First-principles data

LAK predicts that trigonal Sc3HfGa2C2 in P3m1, #156 has an E_f of -0.66 eV per atom.